Calculated properties

| Compound | Space group | Method | Electrons per atom (filled shells, Pd 4d) | Band centre from the Fermi level (filled shells, Pd 4d) [eV] | Electrons per atom (filled shells, Se 4p) | Band centre from the Fermi level (filled shells, Se 4p) [eV] | Electrons per atom (filled shells, S 3p) | Band centre from the Fermi level (filled shells, S 3p) [eV] |
|---|---|---|---|---|---|---|---|---|
| PdSeS | C2/m | r²SCAN | 8.9 | -3.00 | 4.2 | -3.76 | 4.3 | -4.30 |